compound	system	method	ground-state partial charge on boron from Bader analysis [e]
4H-silicon carbide	complex formed by a B-for-C substitution and a F-for-C substitution, 4H polytype, charge +2, on the C site with 4 Si at 1.89 Å and the C site with 4 Si at 1.88 to 1.90 Å, atom: B with 4 Si at 1.84 to 1.97 Å, part of the defect	r²SCAN	-2.57